Simulation summary

[HSE06+D3] Hf2SnSSe5 (P3m1), -1% biaxial strain in the (0001) plane: cell length a = 3.704 angstrom, c-axis length = 19.02 angstrom, mass per unit volume = 6.633 g/cc, average distance from each atom to its closest neighbor = 2.635 angstrom, shortest Se–neighbor distance in the first coordination shell = 2.653 angstrom, longest Se bond length in the first coordination shell = 2.669 angstrom
[r2SCAN] MgZn5O6 (C222, no. 21), +1.6% biaxial strain in the (010) plane: cell length a = 4.630 angstrom, lattice parameter b = 13.32 angstrom, c-axis length = 4.641 angstrom, mass per unit volume = 5.188 g/cc, average distance from each atom to its closest neighbor = 1.975 angstrom, shortest O–neighbor distance in the first coordination shell = 1.965 angstrom
[HSE06] Ag2SnS2Te (Cmc21, no. 36), +1.5% uniaxial strain along [100]: cell length a = 12.70 angstrom, lattice parameter b = 7.383 angstrom, c-axis length = 7.085 angstrom, mass per unit volume = 5.263 g/cc, average distance from each atom to its closest neighbor = 2.512 angstrom, shortest S–neighbor distance in the first coordination shell = 2.381 angstrom
[r²SCAN+D3(BJ)] C8H7NO2 (P21): cell length a = 4.196 angstrom, lattice parameter b = 6.942 angstrom, c-axis length = 11.76 angstrom, mass per unit volume = 1.459 g/cc, average distance from each atom to its closest neighbor = 1.131 angstrom, lattice angle β of the conventional cell = 97.85 °